According to transition-state theory on optB88-vdW//r2SCAN+rVV10, ZrCl4 adsorbed on a full inhibitor layer of aniline (bound by aniline + OH* → C6H6N* + H2O; 4.2 per nm²), less one molecule per cell, on OH-terminated amorphous HfO2 (6.7 OH nm⁻²) (1.19 nm² periodic slab model) (remark: not checked against measurements; one patch of a glass that a learned potential made; with estimated vibrations) has an activation energy of non-dissociative desorption at 250 °C (Arrhenius) of 1.64 eV, a log10 of the first-order rate constant for molecular desorption in s⁻¹ at 150 °C of -1.4, a log10 of the first-order rate constant for molecular desorption in s⁻¹ at 250 °C of 2.4 and a log10 of the first-order rate constant for molecular desorption in s⁻¹ at 350 °C of 4.9.